DFT results

We ran anisotropic Eliashberg theory in r2SCAN on Ti₃Ru₃P₂S [P6̄] (spin-orbit: if heavy) and found that its anisotropic Migdal–Eliashberg critical temperature Tc (r²SCAN, SOC-corrected where applicable) is 3.4 K.
When YMg₃As₃ [R3̄] is calculated with DFT-r2SCAN, the atomic volume is 24 A^3/atom.
We ran r2SCAN+rVV10 on 2H-tungsten disulfide and found that its highest principal lattice thermal conductivity (LTC) at room temperature from an r2SCAN phonon BTE calculation is 201.54 W/m·K.
When ScSbS₃ [Pnma] is calculated with r2SCAN+rVV10, the modulus of elasticity in shear is 16 GPa and the elastic modulus (E) is 36 GPa.
When Zn2SiO4 (willemite, R-3) is measured, the static permittivity is 6.6 (ceramic, millimetre-wave frequency). We ran DFT-r2SCAN on Zn2SiO4 [Pc] and found that its static dielectric constant ε0 is 6.
We ran DFT-r2SCAN on VRuRh₆Ir [Fmm2] and found that its modulus of elasticity in shear is 162 GPa and its elastic modulus (E) is 410 GPa.
We ran phonons at Γ and the response to a field (r2SCAN+rVV10) on Ba3Th3Au6Sb8 [R3] (temperature: 300, bands: hse06, carriers: holes, doping: 19) and found that its AMSET input static dielectric constant ε0 is 31.0 and its effective polar optical phonon energy is 11 meV.
When Zr₇N₆H₂ [P6₃/mmc] is calculated with DFT-r2SCAN, the calculated VBM–CBM gap is 0.0 eV.
When Sc₂NiCu [Fm3̄m] is calculated with phonons alone in r2SCAN, at 300 K, the electron MFP at room temperature from r²SCAN is 5.3 nm.
Experiment gives TiO (cubic NaCl type, Fm-3m) a thermal conductivity of 11 W/(m K). We ran Boltzmann equation in r2SCAN+U on monoclinic TiO [C2/m] (remark: without scattering by electrons or spins) and found that its κ_lat anisotropy ratio (max/min) at room temperature from BTE calculations using r2SCAN with a Hubbard U correction is 1.23, its smallest principal value of the lattice thermal conductivity tensor at room temperature from the Boltzmann transport equation with r²SCAN+U is 18.60 W/m·K and its r2SCAN+U direction-averaged lattice thermal conductivity κL at room temperature is 21.14 W/m·K.
Experimentally, GaN (P63mc) has a thermal conductivity of 2 W/(cm K), or 200 W/(m K) (single crystal, 1e+18 carriers per cm³, in the basal plane, 298 K, n-type, laser flash). We ran DFT-r2SCAN on gallium nitride (temperature: 300) and found that its highest principal lattice thermal conductivity (LTC) at room temperature from an r2SCAN phonon BTE calculation is 231.65 W/m·K, its isotropic average of the lattice thermal conductivity tensor at room temperature without isotopic disorder (phonon Boltzmann equation, r2SCAN meta-GGA) is 314.95 W/m·K, its Γ_4ph/Γ_total of heat-carrying phonons at room temperature (r2SCAN, BTE) is 5.7 %, its phonon mean free path at 50% cumulative lattice thermal conductivity at room temperature (BTE, r2SCAN) is 355.9 nm, its BTE-calculated LTC along the a axis at room temperature using r2SCAN is 229.77 W/m·K and its b-axis lattice thermal conductivity at room temperature from the Boltzmann transport equation with r2SCAN is 229.77 W/m·K.
We ran r2SCAN+rVV10 on Si3C2 [R3m] and found that its formation energy is 0.0 eV/atom.